Simulation summary

HgZn4S3Te2 (11-20) [R3m, rhombohedral], t_film = 4.1 Å; HSE12; theoretical energy gap 3.42 eV
ordered MnAl1.5Ga1.5 [C222, orthorhombic]; SevenNet-0 (machine-learned potential); highest Γ-point phonon frequency of the simulation cell 340.9 1/cm; mixing energy relative to MnAl3 and MnGa3 in the I4/mmm structure -2.611 meV atom⁻¹
Ca2CdO3 (calcium cadmium oxide) [Immm, orthorhombic]; HISS; theoretical direct band gap 5.019 eV
MgSn2O3 [Pmmn], neutral O vacancy (2-fold site), 24-atom cell; sX-LDA; theoretical width of the largest electronic gap close to EF 0.492 eV; theoretical energy separation between the highest filled and lowest empty states 0.000 eV; net μ_spin per cell 0.000 μB; maximum local spin moment 0.000 μB
AgCu2PS4 [Pmn2_1, orthorhombic], Mo on the P site, on 1 of 4 sublattice sites; LDA; net μ_spin per cell 1 μB; maximum local spin moment 0.620 μB
WP4 [C2/c]; HSE12; density of states within about 0.4 eV of the Fermi energy 0.045 states/eV per atom
Cs4PtO4 (cesium platinum oxide) [I4/m, tetragonal]; rVV10; density of states within about 0.2 eV of the Fermi energy 1.159 states/eV per atom
UIn3 [Pm-3m], Si substituting for In, 1 in 24; PBEsol; density of states within about 0.4 eV of the Fermi energy 1.461 states/eV per atom; net μ_spin per cell 0.000 μB